First-principles data

DFT-r2SCAN gives nickel nitride (Ni$_3$N) (space group Cmmm) a shear modulus of 75 GPa and a Young's modulus (Y) of 201 GPa.
DFT-r2SCAN gives C15 SrAl$_2$ a shear modulus of 40 GPa and a Young's modulus (Y) of 96 GPa.
r2SCAN+rVV10 gives LaCuTe$_2$ (lanthanum copper telluride) (space group P2$_1$/c) a shear modulus of 28 GPa and a Young's modulus (Y) of 70 GPa.
DFT-r2SCAN predicts that Zr$_3$Ta$_8$C$_7$ (zirconium tantalum carbide) (space group C2/m) has a shear modulus of 109 GPa and a Young's modulus (Y) of 284 GPa.